Computed values

PET-OMat-S (machine-learned potential) predicts that MgGa2Se4 (magnesium gallium selenide) [I-42m, No. 121] has a volume of 26.1 Å³/atom.
DFT-PBEsol predicts that Ti3Ge (titanium germanide) [Pm-3n, No. 223] has a lowest ω_opt(Γ) (< 0 if imaginary) of 135.8 cm⁻¹.